Ti5CN4 [No. 139], neutral vacancy on the C sublattice, 50-atom cell, chemical potentials of the pure elements / DFT-LDA (remark: doubtful: it includes the strain energy of another functional's geometry) / formation energy 0.89 eV
InNaK2As2 [No. 15], neutral antisite In on the K sublattice, 24-atom cell, chemical potentials of the pure elements / GGA-PBEsol / formation energy 1.32 eV
Al2GaPt4Y [No. 166], neutral vacancy on the Ga sublattice, 32-atom cell, chemical potentials of the pure elements / HSE (remark: doubtful: it includes the strain energy of another functional's geometry) / formation energy 1.55 eV
Al8P3As4Sb [No. 6], neutral antisite Al on the Sb sublattice, 64-atom cell, chemical potentials of the pure elements / GGA-PBEsol / formation energy 1.94 eV